Task: estimate the TASK on r2SCAN geometries result for the (111) intrinsic stacking fault in zinc telluride (ZnTe) (space group F$\bar{4}$3m) (ε$_{zz}$ = +3% (z ∥ plane normal), enthalpy at the corresponding fixed σ$_{zz}$, repeat distance 51 Å) (remark: not checked against measurements; a shift away from the gap comes only from the repetition).
Answer: calculated bandgap narrowing 0.000 eV, valence band edge shift with respect to the perfect crystal 0.006 eV and conduction band minimum relative to that of the pristine bulk 0.006 eV

Q: What does HSE06 on r2SCAN geometries give for the I1 stacking fault on (0001) in GaN (space group P63mc) (under 3% tensile strain along the plane's normal, counting the work against that constant stress, repeated every 51 Å) (remark: not checked against measurements)?
A: The calculated bandgap narrowing is 0.018 eV, the valence band edge shift with respect to the perfect crystal is 0.008 eV, the conduction band minimum relative to that of the pristine bulk is -0.011 eV and the calculated band gap of the unfaulted crystal is 2.864 eV.

Task: estimate the DFT (r2SCAN) result for the (110) APB with an in-plane rigid-body translation in carborundum (SiC) (space group F$\bar{4}$3m) (translation state displaced in-plane from the ideal structure, recurring with a period of 30 Å) (remark: not checked against measurements; a shift away from the gap comes only from the repetition; not converged with the faults' spacing).
Answer: calculated bandgap narrowing 0.073 eV, valence band edge shift with respect to the perfect crystal 0.152 eV and conduction band minimum relative to that of the pristine bulk 0.079 eV

Task: estimate the DFT (r2SCAN) result for the IDB* inversion domain boundary on (10$\bar{1}$0) in beryllium monoxide (BeO) (space group P6$_3$mc) (repeat distance 30 Å) (remark: not checked against measurements).
Answer: calculated bandgap narrowing 0.058 eV, valence band edge shift with respect to the perfect crystal 0.051 eV and conduction band minimum relative to that of the pristine bulk -0.006 eV

Q: What does DFT (r2SCAN) give for the (111) intrinsic stacking fault in indium monophosphide (InP) (space group F$\bar{4}$3m) (ε$_∥$ = −2% (biaxial, in-plane, tension positive), repeat distance 48 Å) (remark: not checked against measurements; a shift away from the gap comes only from the repetition)?
A: The calculated bandgap narrowing is -0.003 eV, the valence band edge shift with respect to the perfect crystal is 0.008 eV and the conduction band minimum relative to that of the pristine bulk is 0.010 eV.

Q: What does HSE06 on r2SCAN geometries give for the APB on (110) in aluminium antimonide (AlSb) (space group F$\bar{4}$3m) (ε$_{xx}$ = ε$_{yy}$ = +2% with x and y in the plane, one per 30 Å in a periodic cell) (remark: not checked against measurements)?
A: The calculated bandgap narrowing is 0.276 eV, the valence band edge shift with respect to the perfect crystal is 0.226 eV, the conduction band minimum relative to that of the pristine bulk is -0.050 eV and the calculated band gap of the unfaulted crystal is 1.556 eV.

Task: estimate the DFT (r2SCAN) result for the (111) coherent twin boundary in cadmium(II) telluride (CdTe) (space group F$\bar{4}$3m) (rotational twin, ε$_{zz}$ = +3% (z normal to the twin plane), with the work term at that fixed stress included, one twin every 35 Å) (remark: not checked against measurements; a shift away from the gap comes only from the repetition).
Answer: calculated bandgap narrowing -0.003 eV, valence band edge shift with respect to the perfect crystal 0.002 eV and conduction band minimum relative to that of the pristine bulk 0.005 eV

Q: What does HSE06 on r2SCAN geometries give for the inversion domain boundary of Holt's type on (10-10) in InN (space group P63mc) (after sliding sideways from the ideal structure, repeated every 31 Å) (remark: not checked against measurements; the cell has little or no gap; a shift away from the gap comes only from the repetition)?
A: The calculated bandgap narrowing is 0.676 eV, the valence band edge shift with respect to the perfect crystal is 0.826 eV and the conduction band minimum relative to that of the pristine bulk is 0.150 eV.

Q: What does HSE06 on r2SCAN geometries give for the antiphase boundary on (110) in BAs (space group F-43m) (after sliding sideways from the ideal structure, under 2% compressive biaxial strain in the plane, repeated every 30 Å) (remark: not checked against measurements)?
A: The calculated bandgap narrowing is 0.092 eV, the valence band edge shift with respect to the perfect crystal is 0.039 eV, the conduction band minimum relative to that of the pristine bulk is -0.053 eV and the calculated band gap of the unfaulted crystal is 1.535 eV.

Task: estimate the DFT (r2SCAN) result for the (111) coherent twin boundary in indium monoarsenide (InAs) (space group F$\bar{4}$3m) (rotation twin, 3% compression along the plane normal, enthalpy at that constant normal stress, repeat distance 34 Å) (remark: not checked against measurements; a shift away from the gap comes only from the repetition).
Answer: calculated bandgap narrowing 0.011 eV, valence band edge shift with respect to the perfect crystal 0.015 eV and conduction band minimum relative to that of the pristine bulk 0.004 eV

Q: What does HSE06 on r2SCAN geometries give for the IDB* inversion domain boundary on (10$\bar{1}$0) in gallium monoarsenide (GaAs) (space group P6$_3$mc) (repeat distance 31 Å) (remark: not checked against measurements; a shift away from the gap comes only from the repetition)?
A: The calculated bandgap narrowing is -0.036 eV, the valence band edge shift with respect to the perfect crystal is -0.011 eV and the conduction band minimum relative to that of the pristine bulk is 0.024 eV.

Task: estimate the TASK on r2SCAN geometries result for the APB on (110) in gallium monophosphide (GaP) (space group F$\bar{4}$3m) (laterally shifted from the ideal geometry, 3% out-of-plane compression, constant-stress work term included, 28 Å between periodic faults) (remark: not checked against measurements).
Answer: calculated bandgap narrowing 0.498 eV, valence band edge shift with respect to the perfect crystal 0.421 eV and conduction band minimum relative to that of the pristine bulk -0.077 eV